{"formula": "Si0.5Ge0.5(100)-2×1 surface with one hydrogen atom bonded to each end of every dimer", "case": "MoOCl4 adsorbed, cell footprint 1.22 nm², gas pressure set to 10 Pa", "xc": "transition-state theory on r2SCAN+rVV10", "remark": "not checked against measurements; an electron probably moves on adsorption; one random arrangement of the alloy", "log10 of the equilibrium fractional coverage by the intact molecule, ignoring reactions (250 °C)": -5.0}
{"formula": "non-crystalline HfO2 with 6.7 surface OH groups per square nanometer", "case": "reaction MoCp2H2 → MoH(C5H5)2* + H* (MoCp2H2 = bis(cyclopentadienyl)dihydridomolybdenum), cell footprint 1.19 nm², gas pressure set to 10 Pa", "xc": "transition-state theory on optB88-vdW//r2SCAN+rVV10", "remark": "r2SCAN+rVV10 missed its lab check on sticking probabilities; from a constrained structure, not a true saddle; one patch of a glass that a learned potential made; the product can fall back, so it assumes a further step that takes 1 s; with estimated vibrations", "log10 of the net rate per site in s⁻¹, ignoring competing reactions (150 °C)": -18.8, "log10 of the net rate per site in s⁻¹, ignoring competing reactions (250 °C)": -16.0, "log10 of the net rate per site in s⁻¹, ignoring competing reactions (350 °C)": -15.7, "log10 of the net rate per site in s⁻¹, ignoring competing reactions (450 °C)": -15.5}
{"formula": "bare TiN(100)", "case": "Mo(CO)6 adsorbed on a full inhibitor layer of pivalic acid (bound by tBuCOOH → C5H9O2* + ½ H2; 3.9 per nm²), 1.78 nm² cell, gas at 10 Pa", "xc": "transition-state theory on rev-vdW-DF2//r2SCAN+rVV10", "remark": "not checked against measurements; its electronic state is in doubt; the reference layer relaxed to a lower form; with estimated vibrations", "log10 of the equilibrium fractional coverage by the intact molecule, ignoring reactions (250 °C)": -10.2}
{"formula": "clean (110) facet of W", "case": "reaction [C4H10Si]H* + HfCl4 → [C4H10Si]HfCl3* + HCl at a full inhibitor layer of butylsilane (bound by SiH3(nBu) → SiC4H11* + ½ H2; 4.7 per nm²), less one molecule per cell,, cell footprint 1.48 nm², gas pressure set to 10 Pa", "xc": "transition-state theory on rev-vdW-DF2//r2SCAN+rVV10", "remark": "not checked against measurements; from a constrained structure, not a true saddle; the reference layer relaxed to a lower form; the top may be a constrained point on the way into the layer; with estimated vibrations", "Arrhenius activation energy of the reaction from the adsorbed state (250 °C) [eV]": 0.52, "log10 of the rate constant of the reaction from the adsorbed state in s⁻¹ (250 °C)": 6.6, "log10 of the reaction probability per collision (250 °C)": -5.5}
{"formula": "hydroxylated wurtzite ZnO(0001), with 5.6 bridging OH per nm²", "case": "reaction Mo(CO)6 → Mo(CO)5* + CO, 1.08 nm² cell", "xc": "ωB97M-V//r2SCAN+rVV10", "remark": "not checked against measurements; the polar slab has an unscreened field", "reaction energy (from the separated reactants to the adsorbed products) [eV]": -0.43, "reaction energy (from the separated reactants to the separated products) [eV]": -0.18, "desorption energy of the gaseous product [eV]": 0.26}
{"formula": "clean (0001) facet of Ru", "case": "reaction Cu(hfac)2 → Cu(hfac)* + hfac* (Cu(hfac)2 = bis(hexafluoroacetylacetonato)copper), in-plane cell area 1.57 nm²", "xc": "optB88-vdW//r2SCAN+rVV10", "remark": "r2SCAN+rVV10 missed its lab check on barriers; a higher saddle may lie on the way; an unconfirmed saddle", "transition-state energy (relative to the separated reactants) [eV]": -3.83}
{"formula": "pristine cubic TaN(100), distorted", "case": "reaction Hf(NMe2)4 → C8H23HfN4* + H* (by C-H scission, on the surface's metal atoms; Hf(NMe2)4 = tetrakis(dimethylamido)hafnium) at a full inhibitor layer of 3-hexyne (bound by hexyne → C6H9* + ½ H2; 3.2 per nm²), in-plane cell area 1.54 nm²", "xc": "optB88-vdW//r2SCAN+rVV10", "remark": "not checked against measurements; its electronic state is in doubt; the ideal slab's distortion is peculiar to this cell", "transition-state energy (relative to the separated reactants) [eV]": 0.80, "activation barrier (from the adsorbed state) [eV]": 1.81, "shift of the transition-state energy by the inhibitor (inhibited less uninhibited surface, each at its best site) [eV]": 3.76}
{"formula": "amorphous MoO3 with 4.1 OH/nm² (model of the native oxide on Mo)", "case": "reaction C2H3O2* + H2 → AcOH + H* at a full inhibitor layer of acetic acid (bound by AcOH + OH* → C2H3O2* + H2O; 4.1 per nm²), cell footprint 1.46 nm², gas pressure set to 10 Pa", "xc": "transition-state theory on r2SCAN+rVV10", "remark": "this method missed its lab check on layers' densities and losses; an upper limit; from a constrained structure, not a true saddle; one patch of a glass that a learned potential made; the reference surface relaxed to a lower form; with estimated vibrations", "Arrhenius activation energy of the reaction from the adsorbed state (250 °C) [eV]": 1.34, "log10 of the prefactor of the reaction from the adsorbed state in s⁻¹ (250 °C)": 11.6, "log10 of the rate constant of the reaction from the adsorbed state in s⁻¹ (250 °C)": -1.3, "log10 of the reaction probability per collision (250 °C)": -14.2}